DFT results

Within PBE, Ag6GaSb [P-6m2] is found to have a mass density of 9.260 g/cm^3, an average nearest-neighbor distance of 2.947 angstrom, a lattice parameter a of 5.993 angstrom, a lattice parameter c of 4.835 angstrom and a mean Ag-site bond distance (CN = 12) of 2.984 angstrom. Co5Ag6Au [P3m1] was studied in PBE, where its mass density equals 10.41 g/cm^3, its average nearest-neighbor distance equals 2.640 angstrom, its lattice parameter a equals 2.774 angstrom, its lattice parameter c equals 27.25 angstrom and its mean Au-site bond distance (CN = 12) equals 2.893 angstrom.